With r2SCAN meta-GGA, we obtain for K4PaNp3O12 (C2/m) a Nv at room temperature of 2.3e+21 cm⁻³, an energy separation to the next valence band of the same spin of 0.29 eV and an energy offset to the valence-band maximum of the other spin channel of 0.00 eV.

With r2SCAN meta-GGA, we obtain for Y2Zn3Ge (Pmm2) a nearest-neighbour Zn–Zn distance of 2.41 Å, a closest Zn–Ge contact distance of 2.46 Å, a closest Y–Ge contact distance of 3.08 Å and a closest Y–Zn contact distance of 3.08 Å.